| compound | symmetry | system | method | remark | result |
|---|---|---|---|---|---|
| trimethyl(pyrrolidino)silane adsorbed on bare α-MoO3(010) | - | molecularly adsorbed at 0.77 per nm² | r2SCAN+rVV10 | the gap nearly closes, so it's sensitive to the cell and method; at best metastable, as a reacted form is lower in r2SCAN+rVV10 | deformation energy of the surface 0.07 eV; adsorbate contribution to the deformation energy 0.14 eV; interaction energy between the deformed adsorbate and the deformed surface -1.12 eV; nonlocal dispersion component of E_ads -0.44 eV |
| reduced-density amorphous InGaZnO4 (ρ = 5.53 g cm⁻³) | - | O atom (neighbours Ga at 1.92 Å (which has 4 O), Zn at 1.98 Å (4 O), In at 2.27 Å (4 O), In at 2.33 Å (6 O); 3.16 Å from the defect) at an O vacancy (charge +1; the missing O was bonded to 1 In, 1 Ga and 1 Zn; nearest metals In at 2.3 Å, Zn at 2.3 Å, Ga at 2.6 Å, Zn at 3.2 Å and Zn at 3.4 Å) | r2SCAN meta-GGA | not checked against measurements; a learned potential made the glass; it may ionize in a larger cell | ¹⁷O isotropic hyperfine coupling constant -74.4 MHz; principal value of A(¹⁷O) with the smallest magnitude -67.2 MHz; principal value of A(¹⁷O) with the second-largest magnitude -67.3 MHz; oxygen-17 principal hyperfine parameter A of largest magnitude -88.9 MHz |
| reaction Mo(CH3NCH2)(N(CH3)2)* → Mo(N(CH3)2)* + CH3NCH2* on Mo(321) | - | - | RPBE//rev-vdW-DF2 | this method puts whole depositions too far uphill | reaction energy for separately adsorbed reactants and products -0.06 eV |
| a free-standing (011) film of 8 cation layers cut from polar orthorhombic (Pca21) HfO2 | - | polar axis c, at -1.5% biaxial strain, bare, faces named by its polarization as cut | one-shot HSE06 on r2SCAN+rVV10 orbitals and geometries | not checked against measurements; the film left that phase as it relaxed, and what it became depends on the search; the k-mesh can miss a band edge | ionization potential of the positively poled surface 6.81 eV; IP (P⁻ surface) 6.81 eV; χ (P⁺ surface) 1.33 eV; electron affinity (EA) on the face with negative polarisation charge 1.33 eV; calculated bandgap (counting any surface states) 5.5 eV |
| Cl substituting for Si at the (211) twin boundary in C11b MoSi2 | - | one solute atom per 0.85 nm² | RPBE | not checked against measurements | Rice-Wang strengthening energy per solute atom (positive = strengthening, negative = embrittling), solute left at its as-cleaved site -2.79 eV |
| reaction AlCpI2* → AlI2* + (Cp)* on Al/Sc-terminated Al3Sc(111) | - | - | r2SCAN+rVV10//rev-vdW-DF2 | the same calculation in rev-vdW-DF2 missed its lab check | intrinsic activation energy of the surface step, from the adsorbed reactant 0.19 eV; apparent activation energy relative to the gas-phase reactant -2.19 eV |
| amorphous In-Zn oxide (In:Zn = 1:2) | - | Zn atom (bonded to 4 O; 2.49 Å from the defect) at an O vacancy holding two H (charge 0; as two H on metals; the missing O was bonded to 2 In and 2 Zn; nearest metals Zn at 1.9 Å, In at 2.1 Å, In at 2.2 Å, Zn at 3.0 Å and Zn at 3.3 Å) | LAK on r2SCAN geometries | such values missed their lab check; a learned potential made the glass | QCC C_Q for Zn-67 -22.3 MHz |
| H-terminated Si(001)-(2×1) | - | neutral Sn atom on Si's site, 2.36 nm² supercell | rev-vdW-DF2//r2SCAN+rVV10 | r2SCAN+rVV10 missed its lab check | segregation energy from the ninth atomic layer to the sixth atomic layer (negative if favourable) -0.02 eV |
| BN | F-43m | interstitial As, charge +3, no free-carrier scattering | PBEsol (partly with r2SCAN force constants) + T-matrix and Boltzmann transport | the same calculation in r2SCAN missed its lab check on dopants that give free carriers; the defect's scattering is probably a little low; rough, as it's largely extrapolated to long waves | lattice thermal conductivity (LTC) with 1 × 10^21 defects/cm^3 at room temperature 65.9 W/(m K) |
| amorphous Al2O3 | - | one H2 molecule, at one cell's bottleneck, in a ring of 5 Al and 5 O atoms, centred 1.83 Å from the nearest atom of the undisturbed glass, closest contact H to O 1.95 Å | r2SCAN+rVV10 | a learned potential made the glass | length of the activated jump 5.4 Å; max net atomic shift over the hop (glass atoms only) 0.2 Å; energy barrier for that single jump from its higher-energy side at coarser settings 1.43 eV; ΔE‡ for that one hop from the deeper to the shallower site (coarser settings) 1.75 eV |
| dissociation of adsorbed ZnCl into adsorbed Zn and Cl on Rh(111) | - | - | RPBE//rev-vdW-DF2 | - | intrinsic activation energy of the surface step, from the adsorbed reactant 0.59 eV |
| freestanding ZrO2 membrane with (100) faces and 6 cation layers, derived from the polar oIII polymorph (Pca2_1) | - | polar axis c, 1×2 cell, bare, doped with 1 Si for Zr per 51 Å² cell, dopants in the second cation layer | LDA on r2SCAN+rVV10 geometries | the same calculation in r2SCAN+rVV10 missed its lab check; includes the doped film's leaving its phase; includes the doped film's leaving its phase with the dopants in the middle | Si segregation energy relative to the slab centre (negative if favourable) 0.003 eV per Si |